DFT results

According to r2SCAN ΔSCF on r2SCAN+rVV10 geometries, a surface Ni atom (bonded to 6 Al and 3 Ni, and to C of the adsorbate; 0.1 Å below the adsorbate-free surface's top heavy atom; one of 2 alike) beside reacted Cr(CO)6 (split into C5CrO5 (on Al and Ni) and CO (on Ni)) on pristine NiAl(110) (coverage 1.08 per nm²) (remark: its lab check passed, but had no case like this; other products may be lower) has a core-level Ni 2p3/2 binding energy (from the Fermi level, calibrated to one measured line) of 852.94 eV, a core-level Ni 2p3/2 binding-energy shift (relative to the substrate's own line) of 0.07 eV, an initial-state part of the Ni 2p3/2 shift (relative to the substrate's own line) of 0.21 eV and a final-state (screening) part of the Ni 2p3/2 shift (relative to the substrate's own line) of -0.14 eV.